Compound, Symmetry, Case, Method, Remark, Result
4H-SiC, P63mc, "Cl on C's site next to interstitial H, 4H polytype, charge +1, C1 symmetry", r2SCAN meta-GGA, -, bond length H-Si (at the defect) 1.471 Å; net spin moment 1 μB
wurtzite GaN, P63mc, "Si on Ga's site next to interstitial H, charge 0, Cs symmetry", PBEsol at r2SCAN's lattice, -, bond length H-Si (at the defect) 1.610 Å
diamond cubic Si, Fd-3m, "Pd on Si's site next to interstitial H, charge +1, Cs symmetry", r2SCAN meta-GGA, -, "bond length H-Si (at the defect, 64-site cell, one k-point) 1.608 Å; net spin moment 0 μB"
N2 O1 Si2, "Cmc2₁, no. 36", "vacancy-H pair (Va_{N}–Hᵢ), defect charge -2, C1 point symmetry", PBEsol at r2SCAN's lattice, -, bond length H-Si (at the defect) 1.593 Å
alpha-quartz SiO2, P3221, "vacancy of O next to interstitial H, charge +1, C1 symmetry", PBEsol at r2SCAN's lattice, further local modes may be missing, bond length H-Si (at the defect) 1.480 Å
beta-Si3N4, P63/m, "vacancy of N next to interstitial H, charge -2, Cs symmetry", PBEsol at r2SCAN's lattice, -, bond length H-Si (at the defect) 1.565 Å
zircon-type HfSiO₄, -, "H-H pair (Hᵢ–Hᵢ), defect charge -2, C2 point symmetry", HSE06 at r2SCAN's lattice, -, bond length H-Si (the 2nd shortest at the defect) 1.560 Å; bond length H-Si (the shortest at the defect) 1.560 Å